| Formula | Space group | Functional | Remark | Highest-frequency Γ mode without LO–TO splitting [cm-1] |
|---|---|---|---|---|
| Bi2Si3Se9 | P6_3/m | SevenNet-0+D3(BJ) (machine-learned potential) | without LO-TO splitting | 453 |